r2SCAN predicts that Fr2TeCl6 in Fm-3m, No. 225 ((110) in-plane biaxial strain of +0.8%) has an energy at which optical absorption first reaches 10 per micrometre of 3.197 eV, an optical reflectance for 589 nm light of 12.82 %, an index of refraction n for 589 nm light of 2.115, an imaginary part of the refractive index at 589 nm of 0.000, an index of refraction n for 193 nm light of 0.191 and an imaginary part of the refractive index at 193 nm of 0.303. HSEsol predicts that PSeCl in P2_1/m, No. 11 has an energy at which optical absorption first reaches 10 per micrometre of 2.220 eV, an optical reflectance for 589 nm light of 35.46 %, an index of refraction n for 589 nm light of 3.904, an imaginary part of the refractive index at 589 nm of 0.383, an index of refraction n for 193 nm light of 1.083 and an imaginary part of the refractive index at 193 nm of 2.205. PBEsol gives K2TiBr4I2 in C2/m, No. 12 an energy at which optical absorption first reaches 10 per micrometre of 1.367 eV, an optical reflectance for 589 nm light of 17.75 %, an index of refraction n for 589 nm light of 2.080, an imaginary part of the refractive index at 589 nm of 0.794, an index of refraction n for 193 nm light of 2.170 and an imaginary part of the refractive index at 193 nm of 0.611. PBEsol predicts that CuGaSe2 in P42/m has an energy at which optical absorption first reaches 10 per micrometre of 2.422 eV, an optical reflectance for 589 nm light of 27.47 %, an index of refraction n for 589 nm light of 3.201, an imaginary part of the refractive index at 589 nm of 0.067, an index of refraction n for 193 nm light of 2.020 and an imaginary part of the refractive index at 193 nm of 2.025. In experiments on CuGaSe2 (I-42d), the refractive index is 2.74 (single crystal, at 2480 nm). PBEsol predicts that CsLi3Ta4O12 in Im-3, No. 204 has an energy at which optical absorption first reaches 10 per micrometre of 2.974 eV, an optical reflectance for 589 nm light of 20.79 %, an index of refraction n for 589 nm light of 2.676, an imaginary part of the refractive index at 589 nm of 0.000, an index of refraction n for 193 nm light of 1.449 and an imaginary part of the refractive index at 193 nm of 1.492. HSE06 gives In4AlP4Sb in Imm2, No. 44 (at p = 1 GPa) an energy at which optical absorption first reaches 10 per micrometre of 2.596 eV, an optical reflectance for 589 nm light of 30.45 %, an index of refraction n for 589 nm light of 3.443, an index of refraction n for 193 nm light of 1.475 and an imaginary part of the refractive index at 193 nm of 2.659. mTASK gives Mg2PbO4 in C2/m, No. 12 an energy at which optical absorption first reaches 10 per micrometre of 3.629 eV, an optical reflectance for 589 nm light of 10.52 %, an index of refraction n for 589 nm light of 1.960, an imaginary part of the refractive index at 589 nm of 0.000, an index of refraction n for 193 nm light of 1.628 and an imaginary part of the refractive index at 193 nm of 0.521. PBEsol predicts that BaCdGeS4 in P2_1/m, No. 11 has an energy at which optical absorption first reaches 10 per micrometre of 3.045 eV, an optical reflectance for 589 nm light of 23.42 %, an index of refraction n for 589 nm light of 2.875, an imaginary part of the refractive index at 589 nm of 0.034, an index of refraction n for 193 nm light of 2.104 and an imaginary part of the refractive index at 193 nm of 2.172. HSE06 gives Zn3Al2S5Se in R3 an energy at which optical absorption first reaches 10 per micrometre of 4.670 eV, an optical reflectance for 589 nm light of 15.18 %, an index of refraction n for 589 nm light of 2.277, an imaginary part of the refractive index at 589 nm of 0.000, an index of refraction n for 193 nm light of 3.042 and an imaginary part of the refractive index at 193 nm of 1.414. r2SCAN predicts that K3Ag3SbAs in R3m (at 1.5 GPa) has an energy at which optical absorption first reaches 10 per micrometre of 1.894 eV, an optical reflectance for 589 nm light of 36.94 %, an index of refraction n for 589 nm light of 3.953, an imaginary part of the refractive index at 589 nm of 0.735, an index of refraction n for 193 nm light of 1.053 and an imaginary part of the refractive index at 193 nm of 1.174. DD-PBE0 predicts that potassium cyanide in Cc, No. 9 (at p = 2 GPa) has an energy at which optical absorption first reaches 10 per micrometre of 10.25 eV, an optical reflectance for 589 nm light of 3.414 %, an index of refraction n for 589 nm light of 1.453, an imaginary part of the refractive index at 589 nm of 0.000, an index of refraction n for 193 nm light of 1.528 and an imaginary part of the refractive index at 193 nm of 0.000. Measurements on KCN (Fm-3m) at ambient pressure find a refractive index of 1.41 (single crystal, at 589 nm, 298 K). MN12-SX predicts that Fr2PtF6 in Fm-3m has an energy at which optical absorption first reaches 10 per micrometre of 7.716 eV, an optical reflectance for 589 nm light of 4.527 %, an index of refraction n for 589 nm light of 1.540, an imaginary part of the refractive index at 589 nm of 0.000, an index of refraction n for 193 nm light of 1.722 and an imaginary part of the refractive index at 193 nm of 0.000. PBEsol predicts that NaCaAs in F-43m, No. 216 (constrained to the NaCaP lattice) has an energy at which optical absorption first reaches 10 per micrometre of 2.085 eV, an optical reflectance for 589 nm light of 31.69 %, an index of refraction n for 589 nm light of 3.496, an imaginary part of the refractive index at 589 nm of 0.507, an index of refraction n for 193 nm light of 0.942 and an imaginary part of the refractive index at 193 nm of 1.541. HSE06 gives Bi3GaS3Te3 in Pm, No. 6 an energy at which optical absorption first reaches 10 per micrometre of 2.128 eV, an optical reflectance for 589 nm light of 43.09 %, an index of refraction n for 589 nm light of 4.782, an imaginary part of the refractive index at 589 nm of 0.423, an index of refraction n for 193 nm light of 0.932 and an imaginary part of the refractive index at 193 nm of 1.849. SCAN predicts that Pb4CdSeTe4 in I4/mmm has an energy at which optical absorption first reaches 10 per micrometre of 1.307 eV, an optical reflectance for 589 nm light of 63.36 %, an index of refraction n for 589 nm light of 5.382, an imaginary part of the refractive index at 589 nm of 4.245, an index of refraction n for 193 nm light of 1.237 and an imaginary part of the refractive index at 193 nm of 1.252. PBEsol gives ZrSeTe in I2_12_12_1, No. 24 (uniaxially strained by -0.5% along [010]) an energy at which optical absorption first reaches 10 per micrometre of 1.555 eV, an optical reflectance for 589 nm light of 37.92 %, an index of refraction n for 589 nm light of 3.747, an imaginary part of the refractive index at 589 nm of 1.268, an index of refraction n for 193 nm light of 1.482 and an imaginary part of the refractive index at 193 nm of 1.251. r2SCAN+D3(BJ) predicts that silicon diselenide in Ibam, No. 72 (remark: doubtful: it relaxed to a cell whose proportions differ from the given one's by over 8%) has an energy at which optical absorption first reaches 10 per micrometre of 3.464 eV, an optical reflectance for 589 nm light of 18.25 %, an index of refraction n for 589 nm light of 2.491, an imaginary part of the refractive index at 589 nm of 0.000, an index of refraction n for 193 nm light of 2.814 and an imaginary part of the refractive index at 193 nm of 1.720. M06-2X predicts that rock-salt tin telluride in Fm-3m, No. 225 (uniaxially strained by +0.5% along [111]) has an energy at which optical absorption first reaches 10 per micrometre of 2.435 eV, an optical reflectance for 589 nm light of 48.93 %, an index of refraction n for 589 nm light of 5.655, an imaginary part of the refractive index at 589 nm of 0.001, an index of refraction n for 193 nm light of 0.577 and an imaginary part of the refractive index at 193 nm of 3.041. When unstrained SnTe (Fm-3m) is measured, the refractive index is 6.5. AM05 gives BaPbAl4Se4Te4 in C222 an energy at which optical absorption first reaches 10 per micrometre of 2.437 eV, an optical reflectance for 589 nm light of 31.16 %, an index of refraction n for 589 nm light of 3.527, an imaginary part of the refractive index at 589 nm of 0.045, an index of refraction n for 193 nm light of 1.560 and an imaginary part of the refractive index at 193 nm of 2.055. r2SCAN gives Zn3Se2Te in I-4m2 (+3% uniaxial strain along [100]) an energy at which optical absorption first reaches 10 per micrometre of 2.939 eV, an optical reflectance for 589 nm light of 23.68 %, an index of refraction n for 589 nm light of 2.885, an imaginary part of the refractive index at 589 nm of 0.169, an index of refraction n for 193 nm light of 1.832 and an imaginary part of the refractive index at 193 nm of 2.121. r2SCAN predicts that Ba2OTe in P4/nmm, No. 129 ((001) in-plane biaxial strain of -3%) has an energy at which optical absorption first reaches 10 per micrometre of 3.243 eV, an optical reflectance for 589 nm light of 18.17 %, an index of refraction n for 589 nm light of 2.486, an imaginary part of the refractive index at 589 nm of 0.004, an index of refraction n for 193 nm light of 2.115 and an imaginary part of the refractive index at 193 nm of 1.668. LAK predicts that Mg2AsN3 in Cmc2_1, No. 36 (under +1.12% shear between [100] and [001]) has an energy at which optical absorption first reaches 10 per micrometre of 5.010 eV, an optical reflectance for 589 nm light of 12.54 %, an index of refraction n for 589 nm light of 2.096, an imaginary part of the refractive index at 589 nm of 0.000, an index of refraction n for 193 nm light of 2.519 and an imaginary part of the refractive index at 193 nm of 0.780. M06-SX gives silver antimony sulfide in Pnma, No. 62 an energy at which optical absorption first reaches 10 per micrometre of 2.715 eV, an optical reflectance for 589 nm light of 29.79 %, an index of refraction n for 589 nm light of 3.403, an imaginary part of the refractive index at 589 nm of 0.000, an index of refraction n for 193 nm light of 1.935 and an imaginary part of the refractive index at 193 nm of 1.742. rev-vdW-DF2 gives vanadyl arsenate in P4/nmm, No. 129 an energy at which optical absorption first reaches 10 per micrometre of 2.557 eV, an optical reflectance for 589 nm light of 22.57 %, an index of refraction n for 589 nm light of 2.784, an imaginary part of the refractive index at 589 nm of 0.250, an index of refraction n for 193 nm light of 2.051 and an imaginary part of the refractive index at 193 nm of 1.052.